Calculated properties

orthorhombic La2Au2Ge3 [Cmcm]; r2SCAN; real relative permittivity (n² − k²) at 633 nm 1.7; optical dielectric constant (imaginary part, 633 nm) 25
Sc4AgGa2Al [R-3m]; r2SCAN; real relative permittivity (n² − k²) at 633 nm 0.64; optical dielectric constant (imaginary part, 633 nm) 23
tetragonal CaLaIn2 [I4/mmm]; r2SCAN; real relative permittivity (n² − k²) at 633 nm -3.9; optical dielectric constant (imaginary part, 633 nm) 19
tetragonal La2AuGa [P4/mmm]; r2SCAN; real relative permittivity (n² − k²) at 633 nm -7.8; optical dielectric constant (imaginary part, 633 nm) 19
rhombohedral Mg12Ga6Al [R-3]; r2SCAN; real relative permittivity (n² − k²) at 633 nm -37; optical dielectric constant (imaginary part, 633 nm) 23
tetragonal Ag2SnSbSe4 [I4/mmm]; r2SCAN+rVV10; real relative permittivity (n² − k²) at 633 nm -5.0; optical dielectric constant (imaginary part, 633 nm) 19
Y4COS2 [P2/m]; r2SCAN; real relative permittivity (n² − k²) at 633 nm -0.19; optical dielectric constant (imaginary part, 633 nm) 2.7
L12 MgAl3; r2SCAN; real relative permittivity (n² − k²) at 633 nm -52; optical dielectric constant (imaginary part, 633 nm) 45
hexagonal SrCu6Si4 [P-6m2]; r2SCAN; real relative permittivity (n² − k²) at 633 nm -9.8; optical dielectric constant (imaginary part, 633 nm) 16
tetragonal Rh4Pt4In [I4/mmm]; r2SCAN; real relative permittivity (n² − k²) at 633 nm -18; optical dielectric constant (imaginary part, 633 nm) 26
orthorhombic Ni5Rh2Zn [Fmmm]; r2SCAN; real relative permittivity (n² − k²) at 633 nm -16; optical dielectric constant (imaginary part, 633 nm) 24
tetragonal ZrCuSi2 [I4/mmm]; r2SCAN; real relative permittivity (n² − k²) at 633 nm 2.5; optical dielectric constant (imaginary part, 633 nm) 23
tetragonal Sc2Rh4GaGe [P4/mmm]; r2SCAN; real relative permittivity (n² − k²) at 633 nm 3.7; optical dielectric constant (imaginary part, 633 nm) 20
tetragonal Mg2Cu [I4/mcm]; r2SCAN; real relative permittivity (n² − k²) at 633 nm -25; optical dielectric constant (imaginary part, 633 nm) 9.8
monoclinic Sr2PtAs2 [C2/m]; r2SCAN+rVV10; real relative permittivity (n² − k²) at 633 nm 6.0; optical dielectric constant (imaginary part, 633 nm) 10
La2Ni3ZnGa4 [P-4m2]; r2SCAN; real relative permittivity (n² − k²) at 633 nm -6.8; optical dielectric constant (imaginary part, 633 nm) 14
Th2RuIr3Si4 [P-4m2]; r2SCAN; real relative permittivity (n² − k²) at 633 nm 7.0; optical dielectric constant (imaginary part, 633 nm) 16
Mn2CoAu [P4/mmm]; r2SCAN; real relative permittivity (n² − k²) at 633 nm 2.4; optical dielectric constant (imaginary part, 633 nm) 17
monoclinic Y4SiSeS2 [P2/m]; r2SCAN; real relative permittivity (n² − k²) at 633 nm 3.1; optical dielectric constant (imaginary part, 633 nm) 6.1
tetragonal CaCu2Au4 [I4/mmm]; r2SCAN; real relative permittivity (n² − k²) at 633 nm -11; optical dielectric constant (imaginary part, 633 nm) 13
tetragonal Ca2Pd3AuGa4 [P-4m2]; r2SCAN; real relative permittivity (n² − k²) at 633 nm -15; optical dielectric constant (imaginary part, 633 nm) 11
tetragonal LaHfNi2 [P4/mmm]; r2SCAN; real relative permittivity (n² − k²) at 633 nm -0.55; optical dielectric constant (imaginary part, 633 nm) 17
ZrBeSi [P63/mmc]; r2SCAN; real relative permittivity (n² − k²) at 633 nm 4.0; optical dielectric constant (imaginary part, 633 nm) 21
tetragonal ordered Hf0.5Zr0.5Au2 [P4/mmm]; r2SCAN; real relative permittivity (n² − k²) at 633 nm 13; optical dielectric constant (imaginary part, 633 nm) 18
orthorhombic MgPdAl [Imma]; r2SCAN; real relative permittivity (n² − k²) at 633 nm -5.6; optical dielectric constant (imaginary part, 633 nm) 19
hexagonal Sr2PdCuP2 [P-6m2]; r2SCAN; real relative permittivity (n² − k²) at 633 nm 7.1; optical dielectric constant (imaginary part, 633 nm) 6.4
orthorhombic La2CoP [Amm2]; r2SCAN; real relative permittivity (n² − k²) at 633 nm 0.87; optical dielectric constant (imaginary part, 633 nm) 15
Sc5PdAu4 [P4/mmm]; r2SCAN; real relative permittivity (n² − k²) at 633 nm -3.6; optical dielectric constant (imaginary part, 633 nm) 5.0
hexagonal Ru2B3 [P6_3/mmc]; r2SCAN; real relative permittivity (n² − k²) at 633 nm 7.9; optical dielectric constant (imaginary part, 633 nm) 12
hexagonal Y3Ni2AuIn3 [P-62m]; r2SCAN; real relative permittivity (n² − k²) at 633 nm 3.8; optical dielectric constant (imaginary part, 633 nm) 26
rhombohedral Y4RhIr2 [R-3m]; r2SCAN; real relative permittivity (n² − k²) at 633 nm -3.6; optical dielectric constant (imaginary part, 633 nm) 18
Sr2Ag3Ga2 [Cmcm]; r2SCAN; real relative permittivity (n² − k²) at 633 nm -4.4; optical dielectric constant (imaginary part, 633 nm) 14